Calculated properties

According to MEAM (force field), AgCu in R-3m (-1.5% uniaxial strain along [0001]) has an energy relative to the unstrained cell of 1.520 meV/atom and a uniaxial stress, positive in tension of -2.215 GPa.

According to DFT-PBEsol, zinc-blende mercury(II) telluride (-3% biaxial (110) strain at constant perpendicular cell length) has an energy relative to the unstrained cell of 19.93 meV/atom and a mean in-plane stress, positive in tension of -3.295 GPa.

At the CHGNet 0.3.0 (machine-learned potential) level, orthorhombic Hf<sub>6</sub>Co<sub>4</sub>Cu<sub>5</sub>Au in Amm2 (-2.4% strain along [001], no Poisson relaxation) shows an energy relative to the unstrained cell of 4.659 meV/atom and a uniaxial stress, positive in tension of -4.031 GPa.

According to rev-vdW-DF2, trigonal ordered MoSe<sub>0.25</sub>Te<sub>1.75</sub> in P3m1 ((0001) plane strained biaxially by -3.6%) has an energy relative to the unstrained cell of 34.47 meV/atom and a mean in-plane stress, positive in tension of -6.449 GPa.